According to rev-vdW-DF2, SiH₃ surface species on an WSi₂(112) slab (tetragonal, Si-terminated) (remark: some starts fell apart, so it may be short-lived) has a shortest bond between an Si atom of the adsorbate and an Si atom of the surface of 2.35 Å and a Si–H bond distance in the adsorbate of 1.50 Å.
According to rev-vdW-DF2, SiH₂Cl on the Si-precovered (16.9 atoms nm⁻²), Si-terminated tetragonal MoSi₂(112) surface (in-plane cell area 1.24 nm²) (remark: the surface itself rearranges; the layer rearranges into a lower form than its reference; the layer has a lower arrangement that the search missed) has a shortest bond between an Si atom of the adsorbate and an Si atom of the surface of 2.34 Å, a Si–H bond distance in the adsorbate of 1.49 Å and a Si–Cl bond distance in the adsorbate of 2.09 Å.